First-principles data

[GGA-PBE] CsCl-type IrAl (remark: doubtful): mean Fermi velocity = 3.611 10⁵ m/s